[r²SCAN+rVV10 on r²SCAN geometries] initially bare Si(100), with buckled dimers (p(2×2)), after adding 13.5 F per nm², one impact of a neutral 50 eV Ar atom, incident along the normal, on a line that passes 1.99 Å from F 0.9 Å above the top and 1.23 Å from F 0.2 Å below the top, slab at 0 K (remark: not checked against measurements; a longer run might end differently; one trajectory, not a mean): energy of the relaxed slab containing the Ar, plus the ejecta at rest, minus that of the untouched slab and the free projectile = 6.53 eV
[RPBE on r²SCAN geometries] bare a-InGaZnO4 surface, one impact of a neutral 35 eV Ar atom, incident along the normal, aimed at a point 0.1 Å from the middle of the widest gap between the top atoms, on a line that passes 1.13 Å from O 1.8 Å below the top and 1.83 Å from Zn 2.4 Å below the top, slab at 0 K (remark: not checked against measurements; one trajectory, not a mean; a learned potential made the glass): ΔE from the pre-impact slab and free projectile to the relaxed slab and everything that left it, at rest = 2.57 eV
[RPBE on r²SCAN geometries] bare (0001) face of Ru, one impact of a neutral 75 eV Ar atom, incident along the normal, aimed at a point 0.1 Å from the highest Ru atom, on a line that passes 0.10 Å from Ru at the top and 1.48 Å from Ru 2.0 Å below the top, slab at 0 K (remark: not checked against measurements; not converged with the k-mesh; one trajectory, not a mean): ΔE from the pre-impact slab and free projectile to the relaxed slab and everything that left it, at rest = 5.43 eV
[PBEsol on r²SCAN geometries] (2×1)-reconstructed Si0.5Ge0.5(100) surface with every dimer atom capped by a single Cl, one impact of a neutral 25 eV Ar atom, incident along the normal, aimed at a point 0.1 Å from the highest Si atom, on a line that passes 0.64 Å from Cl 1.9 Å above the top and 0.10 Å from Si at the top, slab at 0 K (remark: not checked against measurements; a longer run might end differently; one trajectory, not a mean): ΔE from the pre-impact slab and free projectile to the relaxed slab and everything that left it, at rest = 4.28 eV
[PBEsol on r²SCAN geometries] fluorinated monoclinic HfO2(-111), with 18.3 F per nm², one impact of a neutral 75 eV Ar atom, incident along the normal, aimed at a point 0.1 Å from the highest Hf atom, on a line that passes 0.54 Å from F 1.8 Å above the top and 0.10 Å from Hf at the top, slab at 0 K (remark: not checked against measurements; one trajectory, not a mean): ΔE from the pre-impact slab and free projectile to the relaxed slab and everything that left it, at rest = 7.79 eV
[r²SCAN+rVV10 on r²SCAN geometries] monolayer graphene in vacuum, one impact of a neutral 50 eV Ar atom, incident along the normal, on a line that passes 1.10 Å from C at the top and 1.11 Å from C at the top, slab at 0 K (remark: not checked against measurements; a longer run might end differently; one trajectory, not a mean): ΔE from the pre-impact slab and free projectile to the relaxed slab and everything that left it, at rest = 8.47 eV
[DFT (r2SCAN)] α-quartz (SiO2) (0001) with 9.7 geminal silanols per nm² and 5.6 per nm² of added HF, one impact of a neutral 50 eV Ar atom, incident along the normal, aimed at a point 0.1 Å from the highest Si atom, on a line that passes 0.63 Å from O 3.1 Å above the top and 0.63 Å from H 2.6 Å above the top, slab at 0 K (remark: not checked against measurements; a longer run might end differently; one trajectory, not a mean): ΔE from the pre-impact slab and free projectile to the relaxed slab and everything that left it, at rest = 1.95 eV
[DFT (r2SCAN)] bare (100) face of W, one impact of a neutral 25 eV He atom, incident along the normal, on a line that passes 0.90 Å from W at the top and 1.31 Å from W 1.5 Å below the top, slab at 0 K (remark: not checked against measurements; one trajectory, not a mean): energy of the relaxed slab containing the He, plus the ejecta at rest, minus that of the untouched slab and the free projectile = 6.23 eV
[r²SCAN+rVV10 on r²SCAN geometries] rearranged amorphous Si3N4 with NH2 and NH groups, one impact of a neutral 25 eV O atom, incident along the normal, on a line that passes 1.12 Å from N 4.2 Å below the top and 0.41 Å from Si 5.2 Å below the top, slab at 0 K (remark: not checked against measurements; one trajectory, not a mean; a learned potential made the glass): energy of the relaxed slab containing the O, plus the ejecta at rest, minus that of the untouched slab and the free projectile = -1.69 eV
[PBEsol on r²SCAN geometries] bare Cu(111), one impact of a neutral 5 eV Cl atom, incident along the normal, on a line that passes 0.71 Å from Cu at the top and 1.90 Å from Cu at the top, slab at 0 K (remark: not checked against measurements; one trajectory, not a mean): energy of the relaxed slab containing the Cl, plus the ejecta at rest, minus that of the untouched slab and the free projectile = -3.52 eV
[PBEsol on r²SCAN geometries] Mo(110) surface with θ_O = 0.5 ML in threefold hollow sites and (2×1) order, one impact of a neutral 50 eV Ar atom, incident along the normal, aimed at a point 0.1 Å from the highest Mo atom, on a line that passes 1.77 Å from O 1.1 Å above the top and 1.78 Å from O 1.1 Å above the top, slab at 0 K (remark: not checked against measurements; one trajectory, not a mean): ΔE from the pre-impact slab and free projectile to the relaxed slab and everything that left it, at rest = 0.72 eV